First-principles data

amorphous InGaZnO4 of low density (5.53 g/cm³), In atom (with a share of the trapped electrons; neighbours O at 2.06, 2.11 and 2.14 Å; nearest metal In at 2.87 Å; 2.76 Å from the defect) at an O vacancy (charge 0; the missing O was bonded to 3 In and 1 Ga; nearest metals In at 2.2 Å, Ga at 2.2 Å, In at 2.4 Å, In at 2.8 Å and In at 3.0 Å) by HSE06 ΔSCF on r2SCAN geometries (remark: not checked against measurements; a learned potential made the glass) → indium 3d core-level binding energy minus its mean value in the film without defects 0.03 eV
bixbyite indium oxide, Ga-on-In substitution (Ga(In)), charge 0, on the In site with 6 O at 2.18 Å, atom: In with 6 O at 2.18 to 2.20 Å, 5.1 Å from the defect by PBEsol ΔSCF on r2SCAN geometries (remark: such values missed their lab check, which had only other elements) → ΔEB(In 3d) relative to the same site in the perfect lattice 0.03 eV, In 3d binding energy minus its site-averaged value in the defect-free lattice -0.01 eV
a-InGaZnO (In:Ga:Zn = 10:1:1), In atom (neighbours O at 2.12, 2.15, 2.16, 2.22, 2.38 and 2.63 Å; nearest metal Ga at 3.00 Å; 2.86 Å from the defect) at an O vacancy (charge +2; the missing O was bonded to 3 In; nearest metals In at 2.4 Å, In at 2.6 Å, In at 2.9 Å, In at 2.9 Å and Zn at 3.2 Å) by HSE06 ΔSCF on r2SCAN geometries (remark: not checked against measurements; a learned potential made the glass; without the cell's charged background, about 0.2 eV higher per unit of positive charge) → indium 3d core-level binding energy minus its mean value in the film without defects 0.98 eV
a-InGaZnO (In:Ga:Zn = 2:1:2), In atom (neighbours O at 2.10, 2.12, 2.13, 2.14 and 2.18 Å; nearest metal Zn at 2.97 Å; 2.17 Å from the defect) at an O vacancy (charge +2; the missing O was bonded to 3 In; nearest metals In at 2.2 Å, In at 2.9 Å, In at 3.0 Å, Zn at 3.1 Å and Ga at 3.6 Å) by HSE06 ΔSCF on r2SCAN geometries (remark: not checked against measurements; a learned potential made the glass; without the cell's charged background, about 0.2 eV higher per unit of positive charge) → indium 3d core-level binding energy minus its mean value in the film without defects 0.46 eV
a-InGaZnO (In:Ga:Zn = 2:1:1), In atom (with a share of the trapped electrons; neighbours O at 2.10, 2.17, 2.24 and 2.35 Å; nearest metal In at 2.91 Å; 3.29 Å from the defect) at interstitial H (charge -1; as a hydroxyl; nearest metals Zn at 2.4 Å, Ga at 2.9 Å, In at 2.9 Å, In at 2.9 Å and In at 3.0 Å) by HSE06 ΔSCF on r2SCAN geometries (remark: not checked against measurements; a learned potential made the glass; it may ionize in a larger cell; metals trap two of the electrons, and in HSE06 such forms are almost never as stable as charge +1; without the cell's charged background, about 0.2 eV higher per unit of positive charge) → indium 3d core-level binding energy minus its mean value in the film without defects -0.66 eV
amorphous In-Ga-Zn oxide (In:Ga:Zn = 4:2:3), In atom (neighbours O at 2.18, 2.18, 2.19, 2.19 and 2.20 Å; H at 1.89 Å; nearest metal Ga at 2.97 Å; 1.89 Å from the defect) at an O vacancy holding two H (charge 0; as two H on metals; the missing O was bonded to 3 In; nearest metals In at 1.9 Å, In at 2.2 Å, In at 2.3 Å, Zn at 2.9 Å and Zn at 3.2 Å) by r2SCAN ΔSCF (remark: not checked against measurements; a learned potential made the glass) → indium 3d core-level binding energy minus its mean value in the film without defects -0.10 eV
a-InGaZnO (In:Ga:Zn = 4:1:1), In atom (with a share of the trapped electrons; neighbours O at 2.15, 2.18, 2.19 and 2.28 Å; nearest metal In at 2.81 Å; 3.21 Å from the defect) at interstitial H (charge -1; as a hydroxyl; nearest metals Ga at 2.3 Å, In at 2.4 Å, In at 2.6 Å, Zn at 2.7 Å and In at 2.7 Å) by r2SCAN ΔSCF (remark: not checked against measurements; a learned potential made the glass; metals trap two of the electrons, and in HSE06 such forms are almost never as stable as charge +1; without the cell's charged background, about 0.2 eV higher per unit of positive charge) → indium 3d core-level binding energy minus its mean value in the film without defects -0.27 eV
a-InGaZnO (In:Ga:Zn = 3:2:1), In atom (with a share of the trapped electrons; neighbours O at 2.13, 2.17 and 2.18 Å; nearest metal In at 2.87 Å; 2.81 Å from the defect) at interstitial H (charge -1; as a hydroxyl; nearest metals Zn at 2.5 Å, Ga at 2.5 Å, In at 2.7 Å, In at 2.8 Å and Ga at 3.0 Å) by r2SCAN ΔSCF (remark: not checked against measurements; a learned potential made the glass; metals trap two of the electrons, and in HSE06 such forms are almost never as stable as charge +1; without the cell's charged background, about 0.2 eV higher per unit of positive charge) → indium 3d core-level binding energy minus its mean value in the film without defects -0.06 eV